Simulation summary

GFN1-xTB (tight binding) gives Zr_Ti (6-fold site) in TiO in P6̄2m (1/18 substitution) a mean density of states in a window of roughly ±0.4 eV centred on EF of 1.178 states/eV per atom. PBEsol predicts that Ag₂GeO₃ in Pmmn has an average volume per atom of 13.5 Å^3/atom. r²SCAN gives a NiCuAl₂(110) slab in P4/mmm (4.1 Å thick film) a surface formation energy of 1.49 J/m². PBE predicts that Sb_Ge in Pd₄Al₃Ge in R3 (1/4 substitution) has a substitution energy E_sub of 0.85 eV. WC predicts that a B2 ScAl(110) slab in Pm3̄m (7.1 Å thick film) has a mean density of states in a window of roughly ±0.2 eV centred on EF of 1.043 states/eV per atom. r²SCAN predicts that neutral Vac_Ti in n = 2 Ruddlesden–Popper Sr₃Ti₂O₇ (24-atom simulation cell) has a total spin magnetic moment of the cell of 4 μ_B and a highest spin magnetic moment among all atomic sites of 0.728 μ_B. PBEsol gives the (110) surface of In2Si2O7 in C2/m (10.4 Å film) a surface formation energy of 0.91 J/m². r2SCAN+D3(BJ) predicts that HfSSe in Cm (remark: doubtful) has a hole conductivity effective mass (directional harmonic mean) of 0.317 m₀. PET-OMat-S (machine-learned potential) predicts that AlIn2GaP3As in P1 has an energy of mixing ΔE_mix (reference states: In₃GaP₃As and Al₃GaP₃As, both in space group Cm) of 7.037 meV/atom. MACE-MPA-0 (machine-learned potential) predicts that L10 PdNi in P4/mmm (remark: without LO-TO splitting) has a highest Γ-point phonon frequency of 224 cm-1. r2SCAN+D3(BJ) gives neutral Te_S (site 1 of 3) in Sb₂STe₂ in P1 (supercell size: 30 atoms, reference: pure elements) (remark: doubtful: it includes the strain energy of another functional's geometry) a formation energy of 0.29 eV. PBE predicts that In₅AlP₆ in Pm has a cell length a of 7.199 Å, a lattice constant b of 4.158 Å and a c of 10.18 Å.